{"compound": "I-42d CdSnP2(110)/I-42d ZnSnAs2(110) stack", "method": "HSE06", "remark": "not checked against measurements", "valence band offset ΔEv (positive if lower in ZnSnAs2) [eV]": -0.42, "conduction band offset ΔEc (positive if lower in ZnSnAs2) [eV]": 0.13}